DFT results

| Compound | Symmetry | Case | Functional | Remark | e²Qq/h of ¹¹⁵In [MHz] | Voronoi spin population of the atom [electrons] |
|---|---|---|---|---|---|---|
| bixbyite In2O3 | Ia-3 | vacancy of In next to interstitial H, charge -1, spin 1/2, on the In site with 6 O at a mean 2.19 Å, about C1 symmetry, nucleus: In with 6 O at 2.13 to 2.26 Å, 4.77 Å from the atom with the most spin | r2SCAN on HSE06 geometries | this charge is never the stable one | -86.5 | 0.001 |
| InGaZnO4 (indium gallium zinc oxide) | P2/m, monoclinic | complex of a F atom occupying an O lattice site and a N atom occupying an O lattice site, Ga and Zn ordered in rows, charge +1, spin 1/2, on the O site with 2 Ga and 2 Zn at a mean 2.03 Å and the O site with 3 In and 1 Zn at a mean 2.12 Å, about Cs symmetry, nucleus: In with 5 O at 2.10 to 2.20 Å and 1 F at 2.30 Å, 3.3 Å from the atom with the most spin | r2SCAN on HSE06 geometries | - | 175 | -0.002 |